Calculated properties

ZrCuSiAs-type LaMnAsO was studied in r2SCAN, where its elastic shear modulus equals 43 GPa and its Young's modulus E equals 108 GPa.
GeSi7 (space group P-43m) was studied in r2SCAN, where its volume per atom equals 20.4 Å³ per atom.
Within r2SCAN, Sc5O7 (space group P-1) is found to have a magnetic moment of 0.00 μ_B/atom.
BaGaSi5O2N7 (space group P1) was studied in r2SCAN, where its incompressibility equals 159 GPa.
Within AFQMC on cohesion (with the RPA's size correction), Tl2HgSnSe4 (space group I-42m) is found to have an AFQMC cohesive energy of 2.817 eV/atom and a ratio of the correlation contribution to the total cohesive energy of 55 %.
Within the RPA on the rivals' mixture (on r2SCAN's orbitals), Sc2AsSe (space group P63/mmc) is found to have an energy above the mixture of competing phases (RPA) of -9 meV atom⁻¹.
Within r2SCAN, a (12-32)-oriented surface of Ti6GeN (space group R-3m) is found to have a surface energy σ of 2.12 J m⁻².
BaAg2O2 (space group I4_1/amd) was studied in r2SCAN, where its ΔH_f equals -1.28 eV/atom.
Within r2SCAN, BaIn4 (space group I4/mmm) is found to have a crystal density of 6.54 g/cm³, a formation energy ΔE_cp relative to the most competing phases of -53 meV atom⁻¹, an E_coh per atom of 2.84 eV/atom and a N(E_F) of 0.19 per eV per atom.
Within r2SCAN, Pr2Mn3CoGe4 (space group P-4m2) (remark: 4f moments left out) is found to have a maximum local magnetic moment of 3.75 μB, a magnetization of 0.28 T, a Fermi-level spin polarization magnitude of 1 % and an energy gain of the FM state over the most stable alternative spin configuration of -85 meV per magnetic atom.
MnAlB (space group Cmcm) was studied in r2SCAN, where its crystal density equals 4.89 g/cm³, its formation energy ΔE_cp relative to the most competing phases equals 32 meV atom⁻¹, its E_coh per atom equals 4.64 eV/atom and its N(E_F) equals 0.26 per eV per atom.
Li5PS (space group P4/mmm) was studied in HSE06, where its computed band gap equals 2.09 eV.
Within r2SCAN, Ca2BiInO6 (space group R3) is found to have a magnetic moment of 0.00 μ_B/atom.
B33 HfNi (space group Cmcm) was studied in r2SCAN, where its incompressibility equals 162 GPa.
Within r2SCAN, Mg8ZnN6 (space group Fmmm) is found to have a ΔH_f of -0.69 eV/atom.
Within r2SCAN, Ti3TaGe2C2 (space group P3m1) is found to have a volume per atom of 13.5 Å³ per atom.
Bi17W3O34 (space group P1) was studied in r2SCAN+U+rVV10, where its ΔH_f equals -1.55 eV/atom.
Within diffusion Monte Carlo on cohesion (with LDA's fixed nodes, against r2SCAN), Mg2AsN3 (space group Cmc2_1) is found to have a DMC correction to E_coh of 0.03 eV/atom.
Within r2SCAN, Ti2BC (space group Cmcm) is found to have a volume per atom of 10.5 Å³ per atom.
CaNbO4 (space group P-1) was studied in HSE06 with spin-orbit coupling, where its minimum direct gap minus fundamental gap from HSE06 with spin-orbit coupling equals 0.06 eV and its spin–orbit lowering of the HSE06 gap E_g equals 0.00 eV.
Within r2SCAN+U+rVV10, sarcopside-type Ni3(PO4)2 is found to have an elastic shear modulus of 65 GPa and a Young's modulus E of 164 GPa.
Within HSE06, CsBO2 (space group R-3c) is found to have a computed E_g^dir of 5.51 eV and a bandgap calculated with spin–orbit coupling (SOC) of 5.50 eV.
Within r2SCAN+rVV10, BiSb3S6 (space group P2_1/m) is found to have a volume per atom of 24.8 Å³ per atom.
NiPdSn2 (space group P-3m1) (double counting: fixed, bands: r2scan, kelvin: 600) was studied in r2SCAN+DMFT at 600 K with a fixed double counting, paramagnetic, where its DMFT gap in the paramagnetic phase equals 0.0 eV, its correlation-induced mass enhancement calculated with DMFT equals 1.13, its linear specific-heat coefficient γ (DMFT, per f.u.) equals 5.6 mJ/(mol K²), its max. long-lived local moment m_z (DMFT, PM phase) equals 0.07 μB and its largest unscreened (instantaneous) local moment along one axis within DMFT equals 0.97 μB.